First-principles data

DFT (PBEsol) predicts that hawleyite (CdS) (biaxial ε∥ = -1%, (001) plane) has a density of 4.902 g/cm³, a mean distance to the nearest neighbour of 2.515 Å, a shortest distance from S to its first shell of neighbours of 2.515 Å, a longest distance from S to its first shell of neighbours of 2.515 Å and a strain normal to the (001) plane of 1.462 %. Measurements on unstrained CdS (cubic, F-43m) find a density of 4.82 g/cm³.